LDA gives GeSi (space group P63/mmc, hexagonal) a longitudinal sound velocity vl (polycrystalline) of 5.114 km s⁻¹, a vt (polycrystal) of 2.566 km s⁻¹ and a Debye temperature ΘD from the average sound velocity of 331.6 K.